Crystal  Space group  Case  Method  ΔE_PBE vs. competing-phase mixture [meV per atom]
LiBPO4F  P21  compare: mixture  PBE against the same mixture  5
FeCaF5  C2/c  compare: mixture  PBE against the same mixture  6
TiAgNaF6  P-31c  compare: mixture  PBE against the same mixture  27
RhK4O4  I4/m  compare: mixture  PBE against the same mixture  -84
Na3AsF6  C2/m  compare: mixture  PBE against the same mixture  32
TaNiBa2O6  R-3m  compare: mixture  PBE against the same mixture  26
Al3Fe  P42/mnm  compare: mixture  PBE against the same mixture  -24
Ti2ZrSi6  Cmcm  compare: mixture  PBE against the same mixture  13
hexagonal TaB2  -  compare: mixture  PBE against the same mixture  50
Ac3YTe6  R-3c  compare: mixture  PBE against the same mixture  45
Mn3Cu2O8  C2/m  compare: mixture  PBE against the same mixture  15
YB12  Fm-3m  compare: mixture  PBE against the same mixture  -19
CsBiHf2O6  Pmc21  compare: mixture  PBE against the same mixture  39
V4C2N  P4122  compare: mixture  PBE against the same mixture  33
La(OH)3·5H2O  Cm  compare: mixture  PBE against the same mixture  0.0
MgLiSbO4  C2/m  compare: mixture  PBE against the same mixture  28